First-principles data

Calculations on monoclinic AlB5N3P3 in Cm, monoclinic (-2.4% biaxial strain in the (001) plane, other dimensions held) with PBE+D3(BJ) yield an energy relative to the unstrained cell of 12.87 meV/atom and a mean in-plane stress, positive in tension of -7.403 GPa.
Calculations on cubic rubidium nickel fluoride (Rb2NiF6) in Fm-3m, cubic (+3% biaxial strain in the (001) plane) with AM05 yield an energy relative to the unstrained cell of 2.679 meV/atom and a mean in-plane stress, positive in tension of 0.808 GPa.
Calculations on trigonal ordered Hg0.5Zn0.5S0.5Se0.5 in P3m1, trigonal (+1.6% biaxial strain in the (0001) plane, other dimensions held) with PBEsol yield an energy relative to the unstrained cell of 4.471 meV/atom and a mean in-plane stress, positive in tension of 1.935 GPa.
With rigid-ion Morse (force field), we obtain for rutile (TiO2) (+1% uniaxial strain along [100]) an energy relative to the unstrained cell of 0.838 meV/atom and a uniaxial stress, positive in tension of 2.553 GPa.
Calculations on rhombohedral lithium niobium bismuth oxide (Li2NbBiO6) in R3, rhombohedral (+2.4% biaxial strain in the (0001) plane) with MACE-MPA-0 (machine-learned potential) yield an energy relative to the unstrained cell of 6.779 meV/atom and a mean in-plane stress, positive in tension of 3.481 GPa.
Calculations on orthorhombic ordered Ba0.5Sr0.5ZrO3 in Pmm2, orthorhombic (+1.5% biaxial strain in the (001) plane) with PBE yield an energy relative to the unstrained cell of 6.321 meV/atom and a mean in-plane stress, positive in tension of 4.450 GPa.
Calculations on orthorhombic ordered AlP0.5As0.25Sb0.25 in Pmm2, orthorhombic (-3% biaxial strain in the (010) plane) with PET-OMat-S (machine-learned potential) yield an energy relative to the unstrained cell of 18.71 meV/atom and a mean in-plane stress, positive in tension of -4.251 GPa.
With PET-OMat-S (machine-learned potential), we obtain for a sheet of TaMoSe3Te (-1% biaxial strain in its plane) an energy relative to the unstrained cell of 1.933 meV/atom and a mean in-plane stress, positive in tension of -0.895 N/m.